amorphous SiO2 with 4.1 OH/nm², FC6H4NH2 adsorbed, in-plane cell area 1.45 nm² / r2SCAN+rVV10 (remark: not checked against measurements; one patch of a glass that a learned potential made; the slab has a lower form) / E_ads of the molecule (negative = bound): -1.14 eV